Computed values

When Au on Si's site next to Se on Si's site in diamond cubic Si (Fd-3m) (charge -1, atom: Au with 3 Si at 2.34 Å and 1 Se at 2.73 Å, part of the defect) is calculated with HSE06 ΔSCF on r2SCAN geometries (remark: such values missed their lab check, which had only other elements; the reference defect: the ground state's spin is unsure; one k-point can split like atoms by about 0.3 eV; the frozen core may make Au's shifts too large), the core-level Au 4f binding-energy shift (relative to Au on Si's site at charge -1) is -1.05 eV.

When an O atom (bonded to 1 Ga and 2 Zn at 1.85 to 1.97 Å) (the higher in coupling of 2 such) in amorphous In-Ga-Zn oxide (In:Ga:Zn = 1:3:6) (defect-free, quenched sample 6) is calculated with r2SCAN with semicore states (remark: such values missed their lab check; a learned potential made the glass), the quadrupole coupling C_Q of ¹⁷O is 4.36 MHz.

When Al on Hf's site next to interstitial Li in monoclinic HfO2 (P21/c) (charge +1, spin 1/2, about C1 symmetry, nucleus: O with 1 Al at 1.90 Å, 1 Li at 2.08 Å and 2 Hf at 2.08 to 2.17 Å, 2.63 Å from the atom with the most spin) is calculated with r2SCAN on HSE06 geometries, the quadrupole coupling eQVzz/h of ¹⁷O is 1.25 MHz and the net spin on the atom (in its Voronoi cell) is 0.020 electrons.

We ran PBEsol (partly with r2SCAN force constants) + T-matrix and Boltzmann transport on a beryllium atom occupying a tin lattice site in rutile SnO$_2$ (charge -2, Be relaxed off the site, no free-carrier scattering, 1e20 defects/cm³, 300 K, relaxation-time approximation) (remark: the same calculation in r2SCAN missed its lab check on dopants that give free carriers; the defect's scattering is probably a little low) and found that its phonon frequency (below which 50% of the heat is carried) is 2.3 THz and its phonon mean free path (below which 50% of the heat is carried) is 38 nm.

When Pd on C's site in C (Fd-3m) (net spin 1 μB at charge +1 and 2 μB at charge 0) is calculated with r2SCAN meta-GGA (remark: the spin is unsure; such values missed their lab check), the relaxation energy (charge +1, from the geometry of charge 0) is 0.21 eV, the Huang Rhys factor (charge +1, from the geometry of charge 0) is 6.4, the effective phonon energy (charge +1, along the +1/0 configuration coordinate) is 33 meV, the relaxation energy (charge 0, from the geometry of charge +1) is 0.20 eV, the Huang Rhys factor (charge 0, from the geometry of charge +1) is 6.0 and the effective phonon energy (charge 0, along the +1/0 configuration coordinate) is 33 meV.

When an O atom (bonded to 2 In and 1 Ga; 3.49 Å from the defect) at an O vacancy (charge +2; the missing O was bonded to 3 In; nearest metals In at 2.2 Å, In at 2.3 Å, In at 2.4 Å, Ga at 3.6 Å and Ga at 3.8 Å) in a-InGaO (In:Ga = 3:1) is calculated with r2SCAN meta-GGA (remark: such values missed their lab check; a learned potential made the glass; includes a lasting rearrangement of the glass), the quadrupole coupling C_Q of ¹⁷O is 4.08 MHz and the field-gradient asymmetry η is 0.32.

When Cu(Me-amd)(g) + O(g) → Cu(CH$_3$NC(CH$_2$)NCH$_3$)(g) + OH(g) (Me-amd: N,N'-dimethylacetamidinate) is calculated with transition-state theory with Eckart tunneling on PBE0-D3(BJ)//ωB97X-D3(BJ) (remark: not checked against measurements; in ωB97M-V at 300 °C it's limited by collisions, so only an upper bound; overstated, as the saddle lies below the reactants; the pair may be trapped as a complex), the log10 of the rate constant in cm³ molecule⁻¹ s⁻¹ (100 °C, high-pressure limit) is -9.2, the log10 of the rate constant in cm³ molecule⁻¹ s⁻¹ (200 °C, high-pressure limit) is -9.2, the log10 of the rate constant in cm³ molecule⁻¹ s⁻¹ (300 °C, high-pressure limit) is -9.1 and the log10 of the rate constant in cm³ molecule⁻¹ s⁻¹ (400 °C, high-pressure limit) is -9.1.

When N2H4* → 2 NH2* on Cl-precovered Ru(0001) (5.9 Cl/nm²) (1.02 nm² surface supercell) is calculated with RPBE//rev-vdW-DF2 (remark: not checked against measurements), the reaction energy (each species adsorbed separately) is -1.02 eV.

When a phosphorus atom occupying an indium lattice site in ordered In$_{0.25}$Al$_{0.75}$As (P$\bar{4}$3m, no. 215) (an ordered alloy) is calculated with HSE06 hybrid DFT, the transition level above valence band (+2/+1) is 0.87 eV, the transition level below conduction band (+2/+1) is 1.28 eV, the transition level above valence band (+1/0) is 1.24 eV, the transition level below conduction band (+1/0) is 0.91 eV, the transition level above valence band (0/-1) is 1.81 eV and the transition level below conduction band (0/-1) is 0.34 eV.

When H$_2$* splitting into 2 H* on Rh(111) precovered with 2.5 MeCp per nm² (1.57 nm² cell) is calculated with harmonic transition-state theory on optB88-vdW//rev-vdW-DF2 (remark: the same calculation in rev-vdW-DF2 missed its lab check on clean surfaces' barriers; any barrier to entering the layer is left out; no saddle, as the path falls straight to the products), the log10 of the reaction probability per collision from the gas (300 °C, if the layer doesn't block it) is -2.1.

We ran RPBE ΔSCF on r2SCAN+rVV10 geometries on a C atom (in CH2; bonded to 2 H, and to 3 Cu of the surface) of the adsorbed product of the step Me* → CH2* + H* (earlier: Me is adsorbed alone) on pristine Cu(111) (coverage 1.14 per nm²) (remark: the product may have lower forms) and found that its core-level C 1s binding energy (from the Fermi level, calibrated to one measured line) is 282.71 eV.

We ran binary-encounter-Bethe (BEB) theory on G0W0 levels//ωB97X-D3(BJ) on gaseous Sb(SiMe3) (name: (trimethylsilyl)antimony) (remark: not checked against measurements) and found that its total electron-impact ionization cross section at 70 eV is 18.7 Å², its total electron-impact ionization cross section at 100 eV is 17.4 Å², its total electron-impact ionization cross section at 200 eV is 12.9 Å², its total electron-impact ionization cross section at 500 eV is 7.23 Å² and its total electron-impact ionization cross section at 1000 eV is 4.30 Å².

We ran r2SCAN-D4//rev-vdW-DF2 on gaseous In2(C8H18As)2(Et)4 in the saturated vapor over solid In2(C8H18As)2(Et)4 (C8H18As has SMILES CC(C)(C)[As-]C(C)(C)C) (molecular crystal, space group P2/c, 2 formula units per primitive cell) (remark: the same calculation in rev-vdW-DF2 missed its lab check on differences between like compounds; melting and decomposition are ignored; this method overstates metal-organics' vapor pressures, on average over tenfold) and found that its mole fraction (at the temperature where the vapor pressure is 1 Torr) is 1.

We ran r2SCAN+rVV10 on Ni_5 cluster on the clean RuO$_2$(110) surface (lowest form found, unreacted with the surface) (remark: this method missed its lab check; rests on an intact structure that is metastable against reacting with the surface; the slab's magnetism may be an artefact) and found that its energy to split into adsorbed clusters of 3 and 2 atoms is 0.82 eV.

When a Hf atom (bonded to 7 O at 2.04 to 2.50 Å; bonded to the added O; 3.2 Å into the amorphous HfO2 from the electrode's outer plane) at interstitial O (1.4 Å outside the electrode's outer plane) in a stack of W(110)/amorphous HfO$_2$/W(110) with an excess of 6.2 O atoms nm⁻² is calculated with PBEsol ΔSCF on r2SCAN geometries (remark: atoms' shifts narrowly missed their lab check; one small model of the interface; the stack has a lower, rebuilt form; without the defect, a final state screened by an electron from the metal, up to 1 eV under the poorly screened one; a final state screened by an electron from the metal, up to 1 eV under the poorly screened one; the frozen core made Hf's shifts 21% too large in test molecules), the core-level Hf 4f binding-energy shift (relative to the same atom without the defect) is 0.30 eV, the initial-state part of the Hf 4f shift (relative to the same atom without the defect) is 0.16 eV and the final-state (screening) part of the Hf 4f shift (relative to the same atom without the defect) is 0.14 eV.

When an ordered monolayer of C6H6O (R-OH → RO* + H*, R = phenyl, H* on a surface anion) on WO$_3$(001) (monoclinic, clean surface) (1.84 molecules per nm², 1 per cell) is calculated with rev-vdW-DF2 (remark: this kind of calculation missed its lab check; such changes were mostly too negative; protons moved, so the layer isn't quite the equation's product), the change in work function on coating (the step in the vacuum level, with no band bending) is -0.95 eV.

When the protonolysis reaction HfFI$_3$(g) + HF(g) → HfF$_2$I$_2$(g) + HI(g) is calculated with PBE0-D3(BJ)//ωB97X-D3(BJ) (remark: the same calculation in ωB97M-V missed its lab check on activation energies), the activation enthalpy at 298 K (from separated reactants, singlet path) is -2.0 kJ/mol.

When a substitutional rhodium atom in diamond-cubic Ge (Fd$\bar{3}$m, no. 227) (in its lowest form at each charge) is calculated with DD-r2SCAN, the relaxation volume (charge +1, Fermi level at the valence band top) is -3.4 Å³, the relaxation volume (charge +1, Fermi level at the conduction band bottom) is 4.3 Å³, the slope of the formation energy with tensile biaxial strain in the (001) plane (charge +1, Fermi level at the valence band top) is 21 meV/% and the slope of the formation energy with tensile strain under uniaxial stress along [110] (charge +1, Fermi level at the valence band top) is 10 meV/%.

When the gas-phase abstraction Ru(C2H5)Cp(CO)2 + Cl → Ru(CH3CH)Cp(CO)2 + HCl is calculated with ωB97X-D3(BJ), the reaction entropy at 298 K and 1 bar is 35.6 J/(mol K) and the zero-point contribution to the reaction enthalpy is -20.0 kJ/mol.

When one Ne atom in Ga$_2$O$_3$ glass (at one cell's lowest site, centred 2.24 Å from the nearest atom of the undisturbed glass, closest contact Ne to O 2.43 Å, at rest) is calculated with r2SCAN+rVV10 (remark: a learned potential made the glass), the harmonic wavenumber of the guest with the glass held still (highest mode) is 260 cm-1, the harmonic wavenumber of the guest with the glass held still (2nd highest mode) is 150 cm-1 and the harmonic wavenumber of the guest with the glass held still (3rd highest mode) is 100 cm-1.

When a tantalum atom occupying a gallium lattice site in wurtzite GaN (P6$_3$mc, no. 186) (charge +1, spin 1/2, about Cs symmetry, nucleus: Ga with 4 N at 1.94 to 1.98 Å, 3.28 Å from the atom with the most spin, mean of 2 alike) is calculated with HSE06 hybrid DFT (remark: rough, as it's sensitive to the k-mesh; the isotropic part lacks core polarization), the isotropic ⁶⁹Ga hyperfine coupling a is 33.0 MHz and the axial ⁶⁹Ga hyperfine coupling b (A∥ = a + 2b) is 2.19 MHz.

When perovskite CaTiO$_3$ with 1 Ti replaced by In and 1 O by F in a supercell of 8 formula units (lowest arrangement found, stress-free, space group P1, pseudocubic axes a ≤ b ≤ c) is calculated with DFT (PBEsol) (remark: not checked against measurements; functionals disagree on how polar it is; the cell is polar, so this may be a frozen ferroelectric's response; includes local shifts around the defects), the ionic polarization from formal charges is 8.5 μC/cm².

We ran DD-PBE0 on HSE06 geometries on Cl on C's site next to Ti on Si's site in 4H-SiC (P63mc) (4H polytype, charge +1, spin 1, on the quasi-cubic site of C and the quasi-cubic site of Si, about Cs symmetry, nucleus: Si with 4 C at 1.87 to 1.90 Å, 4.8 Å from the atom with the most spin, mean of 2 alike) (remark: the ground state is unsure) and found that its net spin on the atom (in its Voronoi cell) is 0.019 electrons.

We ran rev-vdW-DF2 on AlH2(Me-amd) adsorbed on Al/Cu-terminated η2-CuAl(001) (axes b < c < a) (Me-amd: N,N'-dimethylacetamidinate) and found that its shortest bond from adsorbate Al to surface Cu is 2.72 Å, its shortest bond from adsorbate Al to surface Al is 3.12 Å, its shortest bond from adsorbate N to surface Al is 2.01 Å, its shortest bond from adsorbate C to surface Al is 2.07 Å, its shortest bond from adsorbate H to surface Cu is 1.66 Å and its Al-N bond length within the adsorbate is 1.93 Å.

When Os on Al's site in alpha-Al2O3 (R-3c) (charge +1, spin 1, about C1 symmetry, nucleus: Al with 6 O at 1.85 to 1.97 Å, 3.3 Å from the atom with the most spin) is calculated with r2SCAN on HSE06 geometries (remark: not fully relaxed; the isotropic part lacks core polarization), the isotropic ²⁷Al hyperfine coupling a is 8.42 MHz and the axial ²⁷Al hyperfine coupling b (A∥ = a + 2b) is 1.12 MHz.

When an In atom (bonded to 5 O at 2.03 to 2.24 Å) in a-InZnO (In:Zn = 2:1) (defect-free, quenched sample 6) is calculated with LAK on r2SCAN geometries (remark: such values missed their lab check, which had only other elements; a learned potential made the glass), the quadrupole coupling C_Q of ¹¹⁵In is -267 MHz.

When self-trapped holes (a peroxide at charge +2) in amorphous Ga-Zn oxide (Ga:Zn = 2:1) (mean over sites at the top of the valence band) is calculated with HISS (remark: a learned potential made the glass; not checked against measurements, and a related check on crystals missed), the transition level below conduction band (+2/0) is 2.90 eV and the transition level above valence band (+2/0) is 1.15 eV.

We ran HSE06 ΔSCF on r2SCAN geometries on an O atom (neighbours Zn at 1.94 Å (which has 4 O), Ga at 1.98 Å (5 O), Zn at 2.08 Å (4 O), Ga at 2.15 Å (5 O); 2.52 Å from the defect) at an O vacancy (charge +2; the missing O was bonded to 1 In and 2 Zn; nearest metals Zn at 2.0 Å, In at 2.0 Å, Zn at 2.1 Å, Ga at 3.5 Å and In at 3.7 Å) in amorphous phase of In-Ga-Zn-O with 1:2:1 cation stoichiometry (remark: not checked against measurements; a learned potential made the glass; includes a lasting rearrangement of the glass; without the cell's charged background, about 0.2 eV higher per unit of positive charge) and found that its core-level O 1s binding-energy shift (relative to its element's mean in the defect-free film) is 0.38 eV.

We ran HSE06 on r2SCAN geometries on a Ga atom (neighbours O at 1.86, 1.87, 1.89 and 1.94 Å; nearest metal Ga at 2.86 Å; 1.79 Å from the defect) at an O vacancy with one H 2.9 Å away (charge 0; as H on metal; the missing O was bonded to 3 Ga; the metals nearest to the vacant site are Ga at 1.7 Å, Ga at 1.8 Å, Ga at 2.2 Å, Ga at 3.4 Å and Ga at 3.4 Å) in a-GaZnO (Ga:Zn = 5:1) (remark: not checked against measurements; a learned potential made the glass; this method's Ga and In couplings were 30 to 70% too small in two measured radicals; the isotropic part lacks core polarization; this form is never the stable one in HSE06) and found that its isotropic ⁶⁹Ga hyperfine coupling is 252 MHz, its principal ⁶⁹Ga hyperfine value (smallest in size) is 221 MHz, its principal ⁶⁹Ga hyperfine value (middle in size) is 227 MHz and its principal ⁶⁹Ga hyperfine value (largest in size) is 310 MHz.

When the reaction O-H* + SiHMe(OEt)2 → O-SiHMe(OEt)* + EtOH (first ligand exchange) on α-cristobalite SiO2(101) with 4.9 single silanols per nm² (1.63 nm² cell) is calculated with RPBE//r2SCAN+rVV10 (remark: not checked against measurements), the adsorption energy before reaction (negative if bound) is 0.09 eV, the reaction energy (from the separated reactants to the separated products) is -0.12 eV, the reaction energy (from the separated reactants to the separated products, at the best site found) is -0.14 eV, the reaction energy (from the separated reactants to the adsorbed products, before desorption) is 0.00 eV and the desorption energy of the gaseous product is -0.12 eV.

We ran rev-vdW-DF2//r2SCAN+rVV10 on the etch step (*N)2SiF2 + HF(g) → (*N)SiF3 + *NH (HF breaking the Si-N back bond; once the site has reacted with 1 HF; the site also has a dative bond to *NH2) on OH/NH-terminated β-Si$_3$N$_4$(0001) (6.0 OH/nm², 6.0 NH/nm²) (1.50 nm² cell) (remark: r2SCAN+rVV10 missed its lab check on barriers; the saddle covers only part of the step; the surface is metastable, as it has a lower form) and found that its activation barrier (from the adsorbed state) is 0.74 eV, its transition-state energy (relative to the separated reactants) is 0.06 eV and its reverse barrier is 0.90 eV.

We ran HSE06 hybrid DFT on a phosphorus atom occupying an oxygen lattice site in monoclinic ZrO$_2$ (P2$_1$/c, no. 14) (on the 4e site with 3 Zr + 1 O neighbours at a mean 2.21 Å) (remark: not checked against measurements) and found that its highest stable charge is 7 e.